First-principles data

[r2SCAN meta-GGA] vanadium nitride VN (space group Fm-3m), under uniaxial tension along [110], all other stress components relaxed (remark: in r2SCAN the structure is unstable, or nearly so, even before it's strained): distance between the V-N neighbours that the load stretches most (at 0% tensile strain) = 2.050 Å, distance between the V-N neighbours that the load stretches most (at 1% tensile strain) = 2.056 Å, distance between the V-N neighbours that the load stretches most (at 2.5% tensile strain) = 2.065 Å, distance between the V-N neighbours that the load stretches most (at 5% tensile strain) = 2.080 Å, distance between the V-N neighbours that the load stretches most (at 7.5% tensile strain) = 2.094 Å, distance between the V-N neighbours that the load stretches most (at 10% tensile strain) = 2.109 Å